Computed values

We ran LAK on r²SCAN geometries on Zn₂SnO₄ (P₄₁₂₂) doped with Zr on 3.12% of the Zn sites (7.7×10²⁰ cm⁻³) (periodic array of neutral dopants, site beside 6 O, at the undoped r2SCAN lattice, site symmetry 2, no spin-orbit coupling) (remark: the same calculation in HSE06 missed its lab check; another form is close in energy, and other methods may prefer it) and found that its m_opt,∥c (undoped host, RBA, matched electron concentration) is 0.460 m_0 and its rigid-band optical mass m*_opt perpendicular to c of the undoped crystal at matched electron density is 0.470 m_0.
When Al,H-codoped monoclinic ZrO₂ (P21/c) with Al on 3.12% of cation sites and H on 1.56% of anion sites (stress-free, one quasi-random Zr31AlO63H cell) is calculated with PBEsol (remark: not checked against measurements), the mean high-frequency relative permittivity is 5.25.
We ran dielectric-dependent r²SCAN hybrid on r²SCAN geometries on interstitial B at the Si core of the Frank partial of vacancy type in SiC (P6₃mc, hexagonal) (4H polytype, Burgers vector 1/4[0001], line along ⟨11-20⟩, fault plane (0001), lowest core structure found, one defect per 12.3 Å of line) (remark: the same calculation in r2SCAN missed its lab check in Si; the clean core has a lower form, which was corrected for) and found that its defect–dislocation interaction energy at defect charge q = +1, with attraction counted as positive is 4.01 eV.
When a nearest-neighbor N_O–Sr_Zr pair in monoclinic ZrO₂ (P2₁/c, monoclinic) (charge +2, spin 1/2, on the O site with 3 Zr at a mean 2.09 Å, about C1 symmetry, nucleus: Zr with 6 O at 2.07 to 2.20 Å and 1 N at 2.41 Å, 2.41 Å from the atom with the most spin) is calculated with HSE06, the ⁹¹Zr quadrupole coupling constant C_Q is -46.7 MHz, the electric field gradient asymmetry parameter is 0.27, the atomic spin population (Voronoi partitioning) is -0.004 electrons, the PAW-sphere s spin population of the atom is -0.001 electrons, the N_p↑ − N_p↓ in the atom's PAW sphere is -0.001 electrons and the d contribution to the site's PAW-sphere spin magnetisation is -0.003 electrons.
When dissolved Ca in Ni2Al3 (P-3m1) (rich limits set by the pure elements or spontaneous vacancies, ignoring other compounds) is calculated with RPBE on r²SCAN geometries (remark: the same calculation in r2SCAN missed its lab check; this route is in doubt), the equilibrium E_a for Ni-vacancy-assisted diffusion from the ground-state site, Ni-rich is 5.68 eV, the equilibrium activation energy Q for diffusion via Al vacancies in the Ni-rich limit, measured from its lowest-energy site is 2.29 eV, the equilibrium activation energy Q for diffusion via Ni vacancies in the Al-rich limit, measured from its lowest-energy site is 1.71 eV and the equilibrium E_a for Al-vacancy-assisted diffusion from the ground-state site, Al-rich is 3.28 eV.
We ran RPBE-D3(0) on r²SCAN+rVV10 geometries on one H atom on free-standing graphene with a four-atom hole (one C and its three neighbours) (remark: barely checked against measurements) and found that its energy released on binding the free atom at its most stable site is 2.56 eV, its adsorption energy vs ½ H₂ at the lowest-energy site is -0.28 eV and its relative stability vs an adatom on the pristine sheet at the deepest site (negative = more stable) is -1.73 eV.
We ran PBEsol ΔSCF on r²SCAN+rVV10 geometries on an F atom (bonded to Mo, and to Ga of the surface; F-Mo 2.10 Å, F-surface Ga 1.95 Å) of intact adsorbed MoF6 on clean (101̄0)-oriented GaN surface (coverage 1.01 per nm²) (remark: its lab check passed, but had no case like this) and found that its F 1s binding energy (referenced to the vacuum level of the adsorbate-free surface, calibrated to one measured line) is 690.20 eV.
When I on P's site in zinc-blende AlP (F-43m) is calculated with HSE06, the closest iodine–aluminum distance, charge state +1 is 2.75 Å, the displacement of I from the lattice site in charge state +1 is 0.14 Å, the closest iodine–aluminum distance, charge state 0 is 2.74 Å and the displacement of I from the lattice site in charge state 0 is 0.15 Å.
When the reaction RuCp2(g) + CH3CH(CH3)OH(g) → Ru(s) + 2 CpH(g) + CH3C(CH2)OH(g) is calculated with r²SCAN+rVV10//rev-vdW-DF2 (remark: this method missed its lab check, putting depositions too far uphill), the ΔG_rxn (400 °C, each gas at 1 bar) is 0.10 eV.
We ran r²SCAN+rVV10 with HSE06 band edges on Sn on Bi's site in rhombohedral Bi2Se3 (R-3m) (remark: spin-orbit coupling matters here, and is left out; this method missed its lab check) and found that its (−/+) defect level above the top of the valence band is 0.47 eV and its (−/+) defect level below the bottom of the conduction band is 0.34 eV.
When Au on Ge's site in diamond-cubic Ge (Fd-3m) (at the measured lattice, charge -2, spin 1/2, about Cs symmetry, nucleus: Ge with 3 Ge at 2.43 to 2.46 Å and 1 Au at 2.45 Å, with the most spin) is calculated with r²SCAN on HSE06 geometries (remark: sensitive to the k-mesh), the atomic spin population (Voronoi partitioning) is 0.184 electrons.
When a nearest-neighbor N_O–N_O pair in ZrSiO₄ (I4₁/amd, tetragonal) (charge -1, spin 1/2, about C1 symmetry, nucleus: N with 1 Si at 1.66 Å and 2 Zr at 2.04 to 2.19 Å, part of the defect, 2.76 Å from the atom with the most spin) is calculated with HSE06 (remark: this charge is never the stable one), the isotropic hyperfine parameter A_iso of ¹⁴N is 10.6 MHz, the ¹⁴N anisotropic hyperfine constant b (A∥ = a + 2b) is 6.65 MHz, the ¹⁴N nuclear quadrupole coupling constant is 1.03 MHz, the electric field gradient asymmetry parameter is 0.55, the atomic spin population (Voronoi partitioning) is 0.128 electrons and the PAW-sphere s spin population of the atom is 0.005 electrons.